Formula; Case; Theory; Remark; Result
amorphous InGaZnO₄ generated with a cooling rate of 3 K/ps; "O atom (neighbours Ga at 1.86 Å (which has 4 O), Zn at 2.00 Å (5 O), Zn at 2.09 Å (4 O), In at 2.11 Å (5 O); 3.54 Å from the defect) at interstitial H (charge -1; as H on metal; nearest metals Zn at 1.8 Å, In at 1.9 Å, Zn at 2.5 Å, In at 3.4 Å and Zn at 3.5 Å)"; LAK on r2SCAN geometries; "such values missed their lab check; a learned potential made the glass; usually not the lowest form at this charge; includes a lasting rearrangement of the glass"; "quadrupole coupling C_Q of ¹⁷O -2.15 MHz; field-gradient asymmetry η 0.69"
amorphous mixed oxide of indium, gallium and zinc in the atomic proportions 2:1:2; O atom (bonded to 2 In and 1 Ga at 1.79 to 2.24 Å), melt-quench model no. 3, without defects; r2SCAN with semicore states; "such values missed their lab check; a learned potential made the glass"; quadrupole coupling C_Q of ¹⁷O 4.35 MHz
amorphous In-Zn oxide (In:Zn = 5:1); "O atom (bonded to 4 In; 3.04 Å from the defect) at an O vacancy holding two H (charge +2; as one H on metal and a hydroxyl; the missing O was bonded to 3 In; nearest metals In at 2.1 Å, In at 2.1 Å, In at 2.3 Å, In at 3.4 Å and In at 3.6 Å)"; r2SCAN; "such values missed their lab check; a learned potential made the glass; includes a lasting rearrangement of the glass"; "quadrupole coupling C_Q of ¹⁷O -1.39 MHz; field-gradient asymmetry η 0.31"
amorphous mixed oxide of indium, gallium and zinc in the atomic proportions 10:1:1; "O atom (bonded to 3 In and 1 Zn; 3.27 Å from the defect) at an O vacancy holding one H (charge +1; as H on metal; the missing O was bonded to 4 In; nearest metals In at 2.2 Å, In at 2.2 Å, In at 2.3 Å, In at 2.3 Å and In at 3.4 Å)"; r2SCAN; "such values missed their lab check; a learned potential made the glass"; "quadrupole coupling C_Q of ¹⁷O 2.19 MHz; field-gradient asymmetry η 0.52"
non-crystalline Ga₂O₃; "O atom (neighbours Ga at 1.86 Å (which has 4 O), Ga at 1.88 Å (5 O), Ga at 2.00 Å (6 O); H at 2.19 Å; 2.19 Å from the defect) at an O vacancy holding two H (charge 0; as two H on metals; the missing O was bonded to 4 Ga; nearest metals Ga at 1.8 Å, Ga at 2.1 Å, Ga at 2.2 Å, Ga at 2.3 Å and Ga at 3.2 Å)"; r2SCAN; "such values missed their lab check; a learned potential made the glass"; "quadrupole coupling C_Q of ¹⁷O 5.13 MHz; field-gradient asymmetry η 0.42"
amorphous mixed oxide of indium, gallium and zinc in the atomic proportions 2:3:1; "O atom (bonded to 3 Ga; 3.74 Å from the defect) at an O vacancy holding two H (charge 0; as two H on metals; the missing O was bonded to 2 In, 1 Ga and 1 Zn; nearest metals In at 1.8 Å, Ga at 2.1 Å, Zn at 2.4 Å, In at 2.4 Å and In at 3.4 Å)"; HSE06 on r2SCAN geometries; "such values missed their lab check; a learned potential made the glass"; quadrupole coupling C_Q of ¹⁷O 5.61 MHz
non-crystalline In₂O₃; "O atom (bonded to 3 In; 3.95 Å from the defect) at interstitial H (charge +1; as a hydroxyl; nearest metals In at 2.6 Å, In at 2.7 Å, In at 2.8 Å, In at 2.9 Å and In at 3.1 Å)"; LAK on r2SCAN geometries; "such values missed their lab check; a learned potential made the glass"; quadrupole coupling C_Q of ¹⁷O 3.64 MHz
amorphous mixed oxide of indium, gallium and zinc in the atomic proportions 2:2:1; O atom (bonded to 1 In, 1 Ga and 1 Zn at 1.80 to 2.11 Å), melt-quench model no. 2, without defects; LAK on r2SCAN geometries; "such values missed their lab check; a learned potential made the glass"; quadrupole coupling C_Q of ¹⁷O 5.57 MHz
amorphous mixed oxide of indium, gallium and zinc in the atomic proportions 1:1:2; "O atom (bonded to 1 Ga and 3 Zn; 2.88 Å from the defect) at an O vacancy holding one H (charge -1; as H on metal; the missing O was bonded to 1 In and 2 Zn; nearest metals Zn at 1.9 Å, Zn at 2.3 Å, Zn at 2.9 Å, In at 2.9 Å and Zn at 3.3 Å)"; r2SCAN; "such values missed their lab check; a learned potential made the glass; it may ionize in a larger cell; metals trap two of the electrons, and in HSE06 such forms are almost never as stable as charge +1; includes a lasting rearrangement of the glass"; "quadrupole coupling C_Q of ¹⁷O -2.51 MHz; field-gradient asymmetry η 0.72"
a-Ga-Zn-O (cation ratio Ga:Zn = 5:1); "O atom (bonded to 3 Ga; 3.26 Å from the defect) at an O vacancy holding one H (charge -1; as H on metal; the missing O was bonded to 3 Ga; nearest metals Ga at 1.6 Å, Ga at 1.8 Å, Ga at 2.1 Å, Ga at 3.4 Å and Ga at 3.4 Å)"; HSE06 on r2SCAN geometries; "such values missed their lab check; a learned potential made the glass; metals trap two of the electrons, and in HSE06 such forms are almost never as stable as charge +1"; quadrupole coupling C_Q of ¹⁷O 5.99 MHz
amorphous mixed oxide of indium, gallium and zinc in the atomic proportions 5:1:6; "O atom (bonded to 4 Zn; 3.90 Å from the defect) at an O vacancy (charge 0; the missing O was bonded to 1 In, 1 Ga and 2 Zn; nearest metals Ga at 1.5 Å, In at 2.0 Å, Zn at 2.1 Å, Zn at 2.8 Å and Zn at 2.9 Å)"; r2SCAN; "such values missed their lab check; a learned potential made the glass"; "quadrupole coupling C_Q of ¹⁷O 2.08 MHz; field-gradient asymmetry η 0.38"
amorphous In-Ga-Zn oxide (In:Ga:Zn = 5:1:3); "O atom (bonded to 2 In and 2 Zn; 3.96 Å from the defect) at an O vacancy (charge +2; the missing O was bonded to 3 In and 1 Zn; nearest metals Zn at 2.1 Å, In at 2.5 Å, In at 2.8 Å, In at 2.9 Å and Zn at 3.2 Å)"; LAK on r2SCAN geometries; "such values missed their lab check; a learned potential made the glass; includes a lasting rearrangement of the glass"; quadrupole coupling C_Q of ¹⁷O 1.19 MHz
a-In-Ga-O (cation ratio In:Ga = 3:1); O atom (bonded to 1 In and 2 Ga at 1.87 to 2.19 Å), melt-quench model no. 3, without defects; LAK on r2SCAN geometries; "such values missed their lab check; a learned potential made the glass"; quadrupole coupling C_Q of ¹⁷O -3.76 MHz